Simulation summary

Compound  Symmetry  Case  Method  Calculated band gap Eg [eV]
GaAlLa₂  #38  at the lattice parameters of La₂AlSi  DFT-LDA  0.00